Simulation summary

[PBEsol] CsSn2AsBr2 (P-6m2): average volume per atom = 32.3 Å³ per atom